With DFT (r2SCAN), we obtain for stannite-type Cu2SiTe4Zn (+2.4% biaxial strain in the (100) plane, other dimensions held) an elastic strain energy of 11.25 meV atom⁻¹ and a half-trace of the in-plane stress tensor (compression negative) of 2.674 GPa.
Calculations on Sc2HfTe4 (Cmmm) with BEEF-vdW yield a computed E_gap of 0.0 eV.